Calculated properties

Compound & Case & Functional & Remark & Harmonic wave number of the lowest-energy mode in the band [cm⁻¹] & Upper end of the band's harmonic frequency range [cm⁻¹] & Harmonic wavenumber ν̃ probed by a surface-normal electric field [cm⁻¹] & Harmonic vibrational wavenumber for polarisation in the surface plane [cm⁻¹] \\
\hline
hydroxylated (101) face of α-cristobalite SiO2 with 4.9 OH nm⁻² present as single silanols & band of the antisymmetric deformation of CH3 bonded to N (mixed with the umbrella of CH3 bonded to N; 12 modes per cell) at the reacting site after the step La-O-H* + Hf(NMe2)4 → La-O-Hf(NMe2)3* + HNMe2 (earlier: LaCp3 binds at O-H and loses Cp as CpH, then H2O replaces the grafted group's Cp with OH, releasing CpH (twice)), lateral cell size 1.6 nm² & r²SCAN+rVV10 & such values missed their lab check in r2SCAN+rVV10; other bonds also changed, which the equation doesn't show; the product may have lower forms & 1448 & 1513 & 1477 & 1482 \\